1. MgZnSe2 (space group P-4m2), interstitial Li, an ordered alloy: DD-RSH-CAM nearest-neighbour Li–Se distance, charge state +1 2.45 Å